DFT results

VPt3 (P21/m), (100) surface, 9.4 Å film / HSE / density of states within about 0.2 eV of the Fermi level 0.515 states/eV per atom
(101)-oriented Ca3Ag2Zn surface (P4/mmm, #123), d_slab = 10.3 Å / DFT-LDA / density of states within about 0.2 eV of the Fermi level 0.671 states/eV per atom
AgCu7 (I4/mmm), (100) surface, 7.3 Å film / HSE / density of states within about 0.2 eV of the Fermi level 0.232 states/eV per atom
LiCeCu2P2, slab cut parallel to the (11-20) plane, ~8 Å thick / GGA-PBEsol (remark: doubtful) / density of states within about 0.2 eV of the Fermi level 1.358 states/eV per atom
(100)-oriented Mo4Cr3 surface (I4/mmm, #139), d_slab = 4.5 Å / GGA-PBEsol (remark: doubtful) / density of states within about 0.2 eV of the Fermi level 1.029 states/eV per atom
(101)-oriented Mn5ZnGa4 surface (P4/mmm, #123), d_slab = 7.9 Å / HSE03 / density of states within about 0.2 eV of the Fermi level 0.393 states/eV per atom / spin polarisation near the Fermi level -14.43 % / largest spin moment on one atom 4.359 μB
AuGa (Pnma), (110) surface, 7.8 Å film / r²SCAN (remark: doubtful) / density of states within about 0.2 eV of the Fermi level 0.286 states/eV per atom
V2CGe MAX phase / HSE / density of states within about 0.2 eV of the Fermi level 0.417 states/eV per atom
(100)-oriented CaPdAlSi2 surface (I-4m2, #119), d_slab = 6.1 Å / DFT-LDA (remark: doubtful) / density of states within about 0.2 eV of the Fermi level 0.483 states/eV per atom
BaLaNi2As2 (P-3m1, #164) / MS1 / density of states within about 0.2 eV of the Fermi level 0.391 states/eV per atom
(001)-oriented ScHf4N4 surface (I4/m, #87), d_slab = 6.7 Å / HSE / density of states within about 0.2 eV of the Fermi level 0.328 states/eV per atom
(110)-oriented V2Pd3 surface (I4/mmm, #139), d_slab = 3.8 Å / r²SCAN / density of states within about 0.2 eV of the Fermi level 1.157 states/eV per atom
(110)-oriented TiRh5Ga4 surface (P4/mmm, #123), d_slab = 8.3 Å / HISS / density of states within about 0.2 eV of the Fermi level 0.299 states/eV per atom
(100)-oriented Pt4Cu5Al surface (P-1, #2), d_slab = 8.4 Å / GGA-PBEsol / density of states within about 0.2 eV of the Fermi level 0.413 states/eV per atom
UCu2Ge2 (I4/mmm, #139) / HSE / density of states within about 0.2 eV of the Fermi level 0.271 states/eV per atom / spin polarisation near the Fermi level 44.60 % / largest spin moment on one atom 2.493 μB; vs measured: ordered moment 1.6 μB (ThCr2Si2 type, for U)
V2AlC (R3m), (11-20) surface, 5.8 Å film / r2SCAN+D3(BJ)-ATM / density of states within about 0.2 eV of the Fermi level 0.523 states/eV per atom
(101)-oriented Ti5AlSb2 surface (I4/mcm, #140), d_slab = 11.5 Å / HISS / density of states within about 0.2 eV of the Fermi level 0.447 states/eV per atom
Pt (platinum), slab cut parallel to the (10-10) plane, ≈10 Å thick, Pt → Rh substitution at the outermost Pt sites / HSE / density of states within about 0.2 eV of the Fermi level 1.008 states/eV per atom
Sr2P (Fd-3m), (001) surface, 9.3 Å film / optB88-vdW / density of states within about 0.2 eV of the Fermi level 0.571 states/eV per atom
(010)-oriented Ni3AgSn2Sb surface (Cm, #8), d_slab = 6.2 Å / DFT-LDA / density of states within about 0.2 eV of the Fermi level 0.557 states/eV per atom
Ti3Ru2Pt (P4/mmm, #123) / HISS / density of states within about 0.2 eV of the Fermi level 0.501 states/eV per atom
(110)-oriented Y2RuCo surface (Fm-3m, #225), d_slab = 14.1 Å / WC / density of states within about 0.2 eV of the Fermi level 0.951 states/eV per atom
(110)-oriented WCrFeAl surface (F-43m, #216), d_slab = 6.2 Å / HSE / density of states within about 0.2 eV of the Fermi level 0.309 states/eV per atom / spin polarisation near the Fermi level 6.85 % / largest spin moment on one atom 3.458 μB
(101)-oriented Zr4CoPd surface (P4/mcc, #124), d_slab = 8.3 Å / GGA-PBEsol / density of states within about 0.2 eV of the Fermi level 1.173 states/eV per atom
(110)-oriented Sc5FeZn4 surface (P4/mmm, #123), d_slab = 6.8 Å / HSE / density of states within about 0.2 eV of the Fermi level 0.559 states/eV per atom / spin polarisation near the Fermi level -0.77 % / largest spin moment on one atom 2.718 μB
CoPd4Al5 (P4/mmm), (101) surface, 5.8 Å film / GGA-PBEsol / density of states within about 0.2 eV of the Fermi level 0.553 states/eV per atom / spin polarisation near the Fermi level 1.62 % / largest spin moment on one atom 0.134 μB
(100)-oriented CaPtCuGa2 surface (P4/nmm, #129), d_slab = 8.5 Å / r²SCAN (remark: doubtful: the cells may differ in a second way, such as a distortion that only some of them made, so their differences needn't come from the stated change) / density of states within about 0.2 eV of the Fermi level 0.461 states/eV per atom
ZrCuSn (P63mc), (11-20) surface, 6.6 Å film / GGA-PBEsol / density of states within about 0.2 eV of the Fermi level 0.796 states/eV per atom
(101)-oriented CaZn4Al2 surface (I4/mmm, #139), d_slab = 12.3 Å / r2SCAN+D3(BJ)-ATM (remark: doubtful) / density of states within about 0.2 eV of the Fermi level 0.415 states/eV per atom
(11-20)-oriented PtAuAg2 surface (R-3m, #166), d_slab = 7.0 Å / GGA-PBEsol (remark: doubtful) / density of states within about 0.2 eV of the Fermi level 0.387 states/eV per atom
Pd2AuSn4 (C2/m), (110) surface, 3.7 Å film / GGA-PBEsol / density of states within about 0.2 eV of the Fermi level 0.650 states/eV per atom
(11-20)-oriented YScAu2Ge2 surface (P3m1, #156), d_slab = 6.5 Å / r²SCAN / density of states within about 0.2 eV of the Fermi level 0.345 states/eV per atom